[r2SCAN + Landauer transport] Mn-for-Ti substitution at the (101) twin boundary of C54-TiSi2, 2.49 solute atoms nm⁻², cell setting with a shortest and c longest (remark: this method missed its lab check on pure metals' clean boundaries; what a magnetic solute adds depends strongly on the functional; the functionals differ on the solute's moment; may not be converged): spin-up resistance-area product = 6.89 fΩ m², specific resistance, ↓ spin channel only = 2.88 fΩ m²